Simulation summary

monoclinic AmI2 (P2_1/c) / HISS / magnetic moment 2.33 μB/atom
Sc4PdCu2Ga (R-3m), (10-10) surface, 4.0 Å film / HSE / computed band gap 0.00 eV